Computed values

formula; case; theory; remark; C_Q (e²qQ/h) of ⁶⁷Zn [MHz]
amorphous oxide of In and Zn in the atomic ratio 1:5; "Zn atom (bonded to 4 O; 3.39 Å from the defect) at an O vacancy holding one H (charge +1; as H on metal; the missing O was bonded to 4 Zn; nearest metals Zn at 1.9 Å, Zn at 2.0 Å, Zn at 2.0 Å, Zn at 2.6 Å and In at 3.0 Å)"; LAK on r2SCAN geometries; "such values missed their lab check; a learned potential made the glass"; 19.1